Simulation summary

We ran r2SCAN meta-GGA on glaserite-type K$_{3}$HoV$_{2}$O$_{8}$ and found that its in-plane electron effective mass m*$_{ab}$ is 1.4 m0 and its electron effective mass along [001] is 3.6 m0. We ran r2SCAN+U+rVV10 shifted to the HSE06 gap on Fr$_{2}$MnBr$_{4}$ in P2$_{1}$/m and found that its RI at 589 nm (along b) is 1.77, its refractive index at 589 nm in a direction 55° from the a axis is 1.78 and its RI at 589 nm (34° from the c axis) is 1.78. When SrMgPdSn$_{2}$ in I-4m2 is calculated with r2SCAN meta-GGA, the CIELAB lightness is 73, the CIELAB a* (+ red, − green) is -2, the b* is -4 and the CIE 1976 a,b chroma is 4. When Li$_{2}$InSbS$_{4}$ in P2/m is calculated with r2SCAN meta-GGA, the formation energy is -0.9 eV per atom. We ran r2SCAN meta-GGA on ZrTi$_{2}$Zn in P4/mmm (remark: metallic, and in good metals electrons carry most of the heat) and found that its B/G is 1.88, its v$_{l}$ is 5.11 km s⁻¹, its transverse wave speed c$_{T}$ is 2.85 km s⁻¹, its average speed of sound is 3.17 km s⁻¹, its Debye temperature θ$_{D}$ is 362 K and its theoretical minimum κ$_{L}$ is 0.88 W/(m K). We ran r2SCAN meta-GGA on Sc$_{4}$Pt in I4/m and found that its d$_{NN}$(Sc–Pt) is 2.81 Å. When CoSc$_{6}$Te$_{5}$ in C2/m is calculated with r2SCAN+rVV10, the density of states at the Fermi level is 0.20 per eV per atom. When Rb$_{3}$Gd(PO$_{4}$)$_{2}$ in P-3m1 is calculated with r2SCAN shifted to the HSE06 gap, the threshold energy for direct absorption of 1 per micrometer is 6.66 eV, the calculated absorption edge offset above E$_{g}$ is 0.24 eV, the threshold energy for direct absorption of 10 per micrometer is 8.18 eV, the direct absorption coefficient at 589 nm is 0.00 per μm and the ideal solar cell efficiency for a 0.5 μm thick absorber with direct absorption only is 0.0 %. When thortveitite-type Mg$_{2}$As$_{2}$O$_{7}$ in C2/m is calculated with r2SCAN meta-GGA, the stiffness coefficient c$_{44}$ is 85.2 GPa, the stiffness coefficient c$_{55}$ is 58.1 GPa, the stiffness coefficient c$_{66}$ is 46.5 GPa, the stiffness coefficient c$_{15}$ is 17.9 GPa, the stiffness coefficient c$_{25}$ is 10.3 GPa and the stiffness coefficient c$_{35}$ is 4.8 GPa. We ran r2SCAN+rVV10 on Ba$_{11}$Bi$_{10}$ in I4/mmm and found that its nearest-neighbour spacing d(Bi–Bi) is 3.11 Å and its d$_{NN}$(Ba–Bi) is 3.38 Å. When Ca$_{3}$Zn$_{4}$Ge$_{2}$ in C2/m is calculated with r2SCAN meta-GGA, the spectral reflectance R(λ) at 450 nm is 52 %, the spectral reflectance R(λ) at 550 nm is 59 %, the spectral reflectance R(λ) at 633 nm is 60 % and the spectral reflectance R(λ) at 650 nm is 60 %. We ran r2SCAN meta-GGA on HfCoCu in Cmcm and found that its absorption cross section per particle volume (C$_{abs}$/V) for a small sphere immersed in water, 400 to 700 nm is 13 μm²/μm³ and its absorption cross section per particle volume (C$_{abs}$/V) for a small sphere immersed in water, 700 to 1350 nm is 4.9 μm²/μm³.